Te-Ge-Se-Sb glass (28 at.% Ge, 24 at.% Se and 14 at.% Sb, balance Te) by r2SCAN+rVV10 (remark: a learned potential made the glass; this method failed its lab check; its conductivities tend to be low) → 600 K thermal conductivity by the Allen-Feldman (AF) method 0.153 W/m-K
Si-B-O glass (cation ratio Si:B = 92:8) by r2SCAN+rVV10 (remark: a learned potential made the glass; the cells have voids; this method failed its lab check; its conductivities tend to be low) → 600 K thermal conductivity by the Allen-Feldman (AF) method 1.12 W/m-K
AlHfON glass (29.6 at.% Al, 9.9 at.% Hf, 53.3 at.% O and 7.3 at.% N) by r2SCAN+rVV10 (remark: a learned potential made the glass; this method failed its lab check; its conductivities tend to be low) → 100 K thermal conductivity by the Allen-Feldman (AF) method 0.391 W/m-K, 150 K thermal conductivity by the Allen-Feldman (AF) method 0.616 W/m-K, 200 K thermal conductivity by the Allen-Feldman (AF) method 0.798 W/m-K, 250 K thermal conductivity by the Allen-Feldman (AF) method 0.935 W/m-K, 400 K thermal conductivity by the Allen-Feldman (AF) method 1.17 W/m-K, 500 K thermal conductivity by the Allen-Feldman (AF) method 1.25 W/m-K
In-Al-O glass (cation ratio In:Al = 61:39) by r2SCAN+rVV10 (remark: a learned potential made the glass; this method failed its lab check; its conductivities tend to be low) → 100 K thermal conductivity by the Allen-Feldman (AF) method 0.409 W/m-K, 150 K thermal conductivity by the Allen-Feldman (AF) method 0.558 W/m-K, 200 K thermal conductivity by the Allen-Feldman (AF) method 0.664 W/m-K, 250 K thermal conductivity by the Allen-Feldman (AF) method 0.740 W/m-K, 400 K thermal conductivity by the Allen-Feldman (AF) method 0.862 W/m-K, 500 K thermal conductivity by the Allen-Feldman (AF) method 0.899 W/m-K
Ti-doped TeO$_2$ glass (10 cation % Ti) by r2SCAN+rVV10 (remark: a learned potential made the glass; this method failed its lab check; its conductivities tend to be low) → 100 K thermal conductivity by the Allen-Feldman (AF) method 0.294 W/m-K, 150 K thermal conductivity by the Allen-Feldman (AF) method 0.379 W/m-K, 200 K thermal conductivity by the Allen-Feldman (AF) method 0.439 W/m-K, 250 K thermal conductivity by the Allen-Feldman (AF) method 0.482 W/m-K, 400 K thermal conductivity by the Allen-Feldman (AF) method 0.554 W/m-K, 500 K thermal conductivity by the Allen-Feldman (AF) method 0.577 W/m-K
niobium silicon zirconium oxide glass (Nb$_{0.61}$Si$_{0.26}$Zr$_{0.13}$O$_{2.305}$) by r2SCAN+rVV10 (remark: a learned potential made the glass; the cells have voids; this method failed its lab check; its conductivities tend to be low) → 100 K thermal conductivity by the Allen-Feldman (AF) method 0.381 W/m-K, 150 K thermal conductivity by the Allen-Feldman (AF) method 0.513 W/m-K, 200 K thermal conductivity by the Allen-Feldman (AF) method 0.607 W/m-K, 250 K thermal conductivity by the Allen-Feldman (AF) method 0.676 W/m-K, 400 K thermal conductivity by the Allen-Feldman (AF) method 0.799 W/m-K, 500 K thermal conductivity by the Allen-Feldman (AF) method 0.842 W/m-K
amorphous B60N40 at 2.518 g/cm³ by r2SCAN+rVV10 (remark: a learned potential made the glass; this method failed its lab check; its conductivities tend to be low) → 600 K thermal conductivity by the Allen-Feldman (AF) method 2.53 W/m-K
Se-As-Te glass (22 at.% As and 17 at.% Te, balance Se) by r2SCAN+rVV10 (remark: a learned potential made the glass; this method failed its lab check; its conductivities tend to be low) → 100 K thermal conductivity by the Allen-Feldman (AF) method 0.129 W/m-K, 150 K thermal conductivity by the Allen-Feldman (AF) method 0.135 W/m-K, 200 K thermal conductivity by the Allen-Feldman (AF) method 0.137 W/m-K, 250 K thermal conductivity by the Allen-Feldman (AF) method 0.139 W/m-K, 400 K thermal conductivity by the Allen-Feldman (AF) method 0.140 W/m-K, 500 K thermal conductivity by the Allen-Feldman (AF) method 0.140 W/m-K
amorphous Hf38Ba37Zr25 oxide by r2SCAN+rVV10 (remark: a learned potential made the glass; this method failed its lab check; its conductivities tend to be low) → 600 K thermal conductivity by the Allen-Feldman (AF) method 0.681 W/m-K
HfMgZrSiON glass (22.7 at.% Hf, 6.2 at.% Mg, 5.5 at.% Zr, 2.2 at.% Si, 56.5 at.% O and 7 at.% N) by r2SCAN+rVV10 (remark: a learned potential made the glass; this method failed its lab check; its conductivities tend to be low) → 600 K thermal conductivity by the Allen-Feldman (AF) method 0.940 W/m-K
aluminum strontium potassium oxide glass (Al$_{0.63}$Sr$_{0.21}$K$_{0.16}$O$_{1.235}$) by r2SCAN+rVV10 (remark: a learned potential made the glass; this method failed its lab check; its conductivities tend to be low) → 100 K thermal conductivity by the Allen-Feldman (AF) method 0.410 W/m-K, 150 K thermal conductivity by the Allen-Feldman (AF) method 0.564 W/m-K, 200 K thermal conductivity by the Allen-Feldman (AF) method 0.669 W/m-K, 250 K thermal conductivity by the Allen-Feldman (AF) method 0.744 W/m-K, 400 K thermal conductivity by the Allen-Feldman (AF) method 0.867 W/m-K, 500 K thermal conductivity by the Allen-Feldman (AF) method 0.907 W/m-K
Se-Si-Ge glass (15 at.% Si and 5 at.% Ge, balance Se) by r2SCAN+rVV10 (remark: a learned potential made the glass; this method failed its lab check; its conductivities tend to be low) → 600 K thermal conductivity by the Allen-Feldman (AF) method 0.126 W/m-K
gallium zinc oxide glass (Ga$_{0.65}$Zn$_{0.35}$O$_{1.325}$) by r2SCAN+rVV10 (remark: a learned potential made the glass; this method failed its lab check; its conductivities tend to be low) → 100 K thermal conductivity by the Allen-Feldman (AF) method 0.488 W/m-K, 150 K thermal conductivity by the Allen-Feldman (AF) method 0.632 W/m-K, 200 K thermal conductivity by the Allen-Feldman (AF) method 0.725 W/m-K, 250 K thermal conductivity by the Allen-Feldman (AF) method 0.788 W/m-K, 400 K thermal conductivity by the Allen-Feldman (AF) method 0.887 W/m-K, 500 K thermal conductivity by the Allen-Feldman (AF) method 0.917 W/m-K
amorphous Sb25Se44S31 by r2SCAN+rVV10 (remark: a learned potential made the glass; this method failed its lab check; its conductivities tend to be low) → 100 K thermal conductivity by the Allen-Feldman (AF) method 0.135 W/m-K, 150 K thermal conductivity by the Allen-Feldman (AF) method 0.142 W/m-K, 200 K thermal conductivity by the Allen-Feldman (AF) method 0.145 W/m-K, 250 K thermal conductivity by the Allen-Feldman (AF) method 0.146 W/m-K, 400 K thermal conductivity by the Allen-Feldman (AF) method 0.148 W/m-K, 500 K thermal conductivity by the Allen-Feldman (AF) method 0.148 W/m-K
Se-Sb-S glass (30 at.% Sb and 29 at.% S, balance Se) by r2SCAN+rVV10 (remark: a learned potential made the glass; this method failed its lab check; its conductivities tend to be low) → 100 K thermal conductivity by the Allen-Feldman (AF) method 0.141 W/m-K, 150 K thermal conductivity by the Allen-Feldman (AF) method 0.150 W/m-K, 200 K thermal conductivity by the Allen-Feldman (AF) method 0.154 W/m-K, 250 K thermal conductivity by the Allen-Feldman (AF) method 0.156 W/m-K, 400 K thermal conductivity by the Allen-Feldman (AF) method 0.158 W/m-K, 500 K thermal conductivity by the Allen-Feldman (AF) method 0.159 W/m-K
IGZO glass (Ga:In:Zn = 34:33:33) by r2SCAN+rVV10 (remark: a learned potential made the glass; this method failed its lab check; its conductivities tend to be low) → 600 K thermal conductivity by the Allen-Feldman (AF) method 0.873 W/m-K
Se-As-Ag-Ge glass (23 at.% As, 21 at.% Ag and 9 at.% Ge, balance Se) by r2SCAN+rVV10 (remark: a learned potential made the glass; this method failed its lab check; its conductivities tend to be low) → 600 K thermal conductivity by the Allen-Feldman (AF) method 0.191 W/m-K
Ge-Se-Te glass (32 at.% Se and 32 at.% Te, balance Ge) by r2SCAN+rVV10 (remark: a learned potential made the glass; this method failed its lab check; its conductivities tend to be low) → 600 K thermal conductivity by the Allen-Feldman (AF) method 0.143 W/m-K
amorphous Si65N18C17 at 2.502 g/cm³ by r2SCAN+rVV10 (remark: a learned potential made the glass; this method failed its lab check; its conductivities tend to be low) → 600 K thermal conductivity by the Allen-Feldman (AF) method 0.981 W/m-K
Sb-Te-Ge glass (39 at.% Te and 22 at.% Ge, balance Sb) by r2SCAN+rVV10 (remark: a learned potential made the glass; this method failed its lab check; its conductivities tend to be low) → 600 K thermal conductivity by the Allen-Feldman (AF) method 0.158 W/m-K
As-S-Te glass (35 at.% S and 25 at.% Te, balance As) by r2SCAN+rVV10 (remark: a learned potential made the glass; this method failed its lab check; its conductivities tend to be low) → 600 K thermal conductivity by the Allen-Feldman (AF) method 0.145 W/m-K
Ge-Se-Ga glass (35 at.% Se and 25 at.% Ga, balance Ge) by r2SCAN+rVV10 (remark: a learned potential made the glass; this method failed its lab check; its conductivities tend to be low) → 100 K thermal conductivity by the Allen-Feldman (AF) method 0.246 W/m-K, 150 K thermal conductivity by the Allen-Feldman (AF) method 0.273 W/m-K, 200 K thermal conductivity by the Allen-Feldman (AF) method 0.284 W/m-K, 250 K thermal conductivity by the Allen-Feldman (AF) method 0.290 W/m-K, 400 K thermal conductivity by the Allen-Feldman (AF) method 0.297 W/m-K, 500 K thermal conductivity by the Allen-Feldman (AF) method 0.299 W/m-K
hafnium titanium tantalum oxide glass (Hf$_{0.42}$Ti$_{0.31}$Ta$_{0.27}$O$_{2.135}$) by r2SCAN+rVV10 (remark: a learned potential made the glass; this method failed its lab check; its conductivities tend to be low) → 100 K thermal conductivity by the Allen-Feldman (AF) method 0.388 W/m-K, 150 K thermal conductivity by the Allen-Feldman (AF) method 0.546 W/m-K, 200 K thermal conductivity by the Allen-Feldman (AF) method 0.670 W/m-K, 250 K thermal conductivity by the Allen-Feldman (AF) method 0.762 W/m-K, 400 K thermal conductivity by the Allen-Feldman (AF) method 0.918 W/m-K, 500 K thermal conductivity by the Allen-Feldman (AF) method 0.969 W/m-K
aluminum silicon strontium oxide glass (Al$_{0.59}$Si$_{0.33}$Sr$_{0.08}$O$_{1.625}$) by r2SCAN+rVV10 (remark: a learned potential made the glass; this method failed its lab check; its conductivities tend to be low) → 600 K thermal conductivity by the Allen-Feldman (AF) method 1.30 W/m-K